formula & symmetry & functional & calculated energy gap [eV] \\
\hline
SnCd$_3$Te$_4$ & I-42m & DFT-HSE06 & 1.2 \\
TaIr & P4/mmm & SCAN & 0.0 \\